Simulation summary

1. RuCp2 adsorbed on Ru(0001): rev-vdW-DF2 zero-point energy change on adsorption -0.05 eV, net Bader charge on the adsorbate 0.06 e, work function change on adsorption (one adsorbate per 1.59 nm²) -1.31 eV, highest harmonic wavenumber of the adsorbate 3156 cm-1
2. cyclo[CH2CH2CH2CH2CH2CH2] adsorbed on Al-terminated Al3Ti(110): rev-vdW-DF2 zero-point energy change on adsorption 0 eV, net Bader charge on the adsorbate -0.09 e, work function change on adsorption (one adsorbate per 1.4 nm²) -0.12 eV, highest harmonic wavenumber of the adsorbate 2956 cm-1
3. CO adsorbate on Rh(211): rev-vdW-DF2 zero-point energy change on adsorption 0.06 eV, net Bader charge on the adsorbate -0.25 e, work function change on adsorption (one adsorbate per 1.07 nm²) 0.35 eV, highest harmonic wavenumber of the adsorbate 1833 cm-1
4. surface-bound SiH2F2 on silicon-terminated tetragonal WSi2(112): rev-vdW-DF2 zero-point energy change on adsorption 0.01 eV, net Bader charge on the adsorbate -0.05 e, work function change on adsorption (one adsorbate per 1.24 nm²) 0.27 eV, highest harmonic wavenumber of the adsorbate 2213 cm-1
5. adsorption system SiH3OC(CH3)(CHC(CH3)(O)) on nickel (111): rev-vdW-DF2 (remark: a lower, chelated state may have been missed; some starts fell apart, so it may be short-lived) zero-point energy change on adsorption -0.01 eV, net Bader charge on the adsorbate -0.03 e, work function change on adsorption (one adsorbate per 0.85 nm²) -1.97 eV, highest harmonic wavenumber of the adsorbate 3078 cm-1
6. adsorbed SiBr2 on the silicon-terminated (210) surface of TiSi (indexed with b < c < a): rev-vdW-DF2 zero-point energy change on adsorption 0.02 eV, net Bader charge on the adsorbate -0.63 e, work function change on adsorption (one adsorbate per 0.97 nm²) 0.07 eV, highest harmonic wavenumber of the adsorbate 329 cm-1
7. CH3C(CH2)CH3 adsorbed on the N termination of epsilon-TaN(10-11): rev-vdW-DF2 zero-point energy change on adsorption 0 eV, net Bader charge on the adsorbate -0.82 e, work function change on adsorption (one adsorbate per 1.12 nm²) -0.47 eV, highest harmonic wavenumber of the adsorbate 3017 cm-1
8. surface-bound MoOBr on silicon-terminated tetragonal MoSi2(112): rev-vdW-DF2 zero-point energy change on adsorption 0.05 eV, net Bader charge on the adsorbate -0.93 e, work function change on adsorption (one adsorbate per 1.24 nm²) 0.41 eV, highest harmonic wavenumber of the adsorbate 609 cm-1
9. N(CH3)3* on Al/Rh-terminated RhAl(110): rev-vdW-DF2 zero-point energy change on adsorption 0.06 eV, net Bader charge on the adsorbate -0.09 e, work function change on adsorption (one adsorbate per 1.01 nm²) -1.14 eV, highest harmonic wavenumber of the adsorbate 3018 cm-1
10. CO2* on Si-terminated PtSi(011) (setting with b < a < c): rev-vdW-DF2 zero-point energy change on adsorption -0.01 eV, net Bader charge on the adsorbate -1.40 e, work function change on adsorption (one adsorbate per 1.58 nm²) 0.43 eV, highest harmonic wavenumber of the adsorbate 1737 cm-1
11. C2H4* on Al/Sc-terminated Al3Sc(111): rev-vdW-DF2 zero-point energy change on adsorption 0.01 eV, net Bader charge on the adsorbate -1.36 e, work function change on adsorption (one adsorbate per 1.16 nm²) -0.32 eV, highest harmonic wavenumber of the adsorbate 2983 cm-1
12. cyclo[C(CH2CH3)CH2CH2CHCHCH] surface species on molybdenum (111): rev-vdW-DF2 zero-point energy change on adsorption -0.09 eV, net Bader charge on the adsorbate -0.91 e, work function change on adsorption (one adsorbate per 1.2 nm²) -0.65 eV, highest harmonic wavenumber of the adsorbate 3051 cm-1
13. SiH3Cl adsorbed on Si-terminated NbSi2(10-12): rev-vdW-DF2 (remark: some starts fell apart, so it may be short-lived) zero-point energy change on adsorption -0.02 eV, net Bader charge on the adsorbate -0.58 e, work function change on adsorption (one adsorbate per 1.53 nm²) 0.06 eV, highest harmonic wavenumber of the adsorbate 2128 cm-1
14. surface-bound HI on aluminum-terminated RuAl(100): rev-vdW-DF2 zero-point energy change on adsorption 0.02 eV, net Bader charge on the adsorbate -0.15 e, work function change on adsorption (one adsorbate per 1.07 nm²) -0.02 eV, highest harmonic wavenumber of the adsorbate 1857 cm-1
15. SiH2F2 adsorbate on W(110): rev-vdW-DF2 zero-point energy change on adsorption -0.03 eV, net Bader charge on the adsorbate -0.70 e, work function change on adsorption (one adsorbate per 1.14 nm²) 0.42 eV, highest harmonic wavenumber of the adsorbate 1641 cm-1
16. Si3H8* on Si/Ti-terminated Ti5Si3(0001): rev-vdW-DF2 (remark: the program warned about an electronic state) zero-point energy change on adsorption 0 eV, net Bader charge on the adsorbate -0.90 e, work function change on adsorption (one adsorbate per 1.44 nm²) 0.01 eV, highest harmonic wavenumber of the adsorbate 2160 cm-1
17. CH3C(CH3)O adsorbate on Ir(111): rev-vdW-DF2 zero-point energy change on adsorption 0.03 eV, net Bader charge on the adsorbate -0.41 e, work function change on adsorption (one adsorbate per 1.03 nm²) -0.60 eV, highest harmonic wavenumber of the adsorbate 3022 cm-1
18. adsorbed N2 on the Si termination of C49-TiSi2(021) (indexed with a < c < b): rev-vdW-DF2 zero-point energy change on adsorption 0.05 eV, net Bader charge on the adsorbate -2.61 e, work function change on adsorption (one adsorbate per 1.36 nm²) -0.06 eV, highest harmonic wavenumber of the adsorbate 719 cm-1
19. Al(N(CH3)2)Cl2 adsorbed on Al-terminated θ-CuAl2(001): rev-vdW-DF2 zero-point energy change on adsorption 0.03 eV, work function change on adsorption (one adsorbate per 1.46 nm²) 0.14 eV, highest harmonic wavenumber of the adsorbate 3023 cm-1
20. CO2* on Si-terminated IrSi(011) (setting with b < a < c): rev-vdW-DF2 zero-point energy change on adsorption 0.01 eV, net Bader charge on the adsorbate -0.99 e, work function change on adsorption (one adsorbate per 1.57 nm²) 0.46 eV, highest harmonic wavenumber of the adsorbate 1702 cm-1
21. adsorbed O2 on Ni–Si-terminated NiSi(010) (lattice constants ordered b < a < c): rev-vdW-DF2 (remark: some starts fell apart, so it may be short-lived) zero-point energy change on adsorption 0.04 eV, net Bader charge on the adsorbate -1.66 e, work function change on adsorption (one adsorbate per 1.16 nm²) 0.32 eV, highest harmonic wavenumber of the adsorbate 566 cm-1
22. Si2H6 adsorbate on Cu(111): rev-vdW-DF2 (remark: an adsorbate has partly split) zero-point energy change on adsorption -0.03 eV, net Bader charge on the adsorbate 0.01 e, work function change on adsorption (one adsorbate per 0.9 nm²) -0.25 eV, highest harmonic wavenumber of the adsorbate 2114 cm-1
23. AlH2Cp adsorbed on Al-terminated Al3Ta(110): rev-vdW-DF2 zero-point energy change on adsorption 0.04 eV, net Bader charge on the adsorbate -1.00 e, work function change on adsorption (one adsorbate per 1.4 nm²) -0.32 eV, highest harmonic wavenumber of the adsorbate 3129 cm-1
24. surface-bound SiF2I2 on silicon-terminated NiSi2(111): rev-vdW-DF2 zero-point energy change on adsorption 0.02 eV, net Bader charge on the adsorbate -0.02 e, work function change on adsorption (one adsorbate per 1.15 nm²) 0.05 eV, highest harmonic wavenumber of the adsorbate 912 cm-1
25. H2O* on Al/Co-terminated CoAl(110): rev-vdW-DF2 zero-point energy change on adsorption 0.07 eV, net Bader charge on the adsorbate -0.09 e, work function change on adsorption (one adsorbate per 0.91 nm²) -0.65 eV, highest harmonic wavenumber of the adsorbate 3601 cm-1
26. Co(CO)3(NO) adsorbed on Si-terminated CoSi2(111): rev-vdW-DF2 zero-point energy change on adsorption 0.02 eV, net Bader charge on the adsorbate -0.05 e, work function change on adsorption (one adsorbate per 1.12 nm²) -0.11 eV, highest harmonic wavenumber of the adsorbate 2069 cm-1
27. Al(EtCp)(CH3)2 adsorbed on Al/Ir-terminated IrAl(110): rev-vdW-DF2 zero-point energy change on adsorption 0.03 eV, net Bader charge on the adsorbate 0.05 e, work function change on adsorption (one adsorbate per 1.79 nm²) -0.70 eV, highest harmonic wavenumber of the adsorbate 3058 cm-1
28. Ru(CO)4/RuSi(110) (CsCl-type, Ru/Si-terminated): rev-vdW-DF2 zero-point energy change on adsorption 0.01 eV, net Bader charge on the adsorbate -0.43 e, work function change on adsorption (one adsorbate per 0.97 nm²) 0.58 eV, highest harmonic wavenumber of the adsorbate 2034 cm-1
29. CO2 adsorbed on N/Ti-terminated TiN(100): rev-vdW-DF2 zero-point energy change on adsorption 0.04 eV, net Bader charge on the adsorbate -0.52 e, work function change on adsorption (one adsorbate per 1.07 nm²) 0.87 eV, highest harmonic wavenumber of the adsorbate 1489 cm-1
30. CH3CHO adsorbed on Ni-terminated δ-Ni2Si(100) (axes b < a < c): rev-vdW-DF2 zero-point energy change on adsorption 0.04 eV, net Bader charge on the adsorbate -0.05 e, work function change on adsorption (one adsorbate per 1.05 nm²) -0.89 eV, highest harmonic wavenumber of the adsorbate 3048 cm-1
31. CH3CHCH2 adsorbed on Mo/N-terminated β-Mo2N(001): rev-vdW-DF2 zero-point energy change on adsorption -0.06 eV, net Bader charge on the adsorbate -0.72 e, work function change on adsorption (one adsorbate per 1.08 nm²) -0.49 eV, highest harmonic wavenumber of the adsorbate 3032 cm-1
32. H2* on Al/Ni-terminated NiAl(110): rev-vdW-DF2 zero-point energy change on adsorption 0.03 eV, net Bader charge on the adsorbate -0.02 e, work function change on adsorption (one adsorbate per 0.94 nm²) 0.00 eV, highest harmonic wavenumber of the adsorbate 4267 cm-1